| Crystal | Space group | System | Theory | Result |
|---|---|---|---|---|
| calcite-type indium borate | - | under biaxial strain of -4.5% in the (10$\bar{1}$0) plane | DFT-PBEsol | hole mass (harmonic mean over directions) 1.320 m_e; energy relative to the unstrained cell 36.43 meV/atom; mean in-plane stress, positive in tension -12.32 GPa |
| Sn2GeSiO8 | Cmmm | -0.75% uniaxial strain along [010] | HSE06@PBE | calculated smallest direct gap 3.329 eV |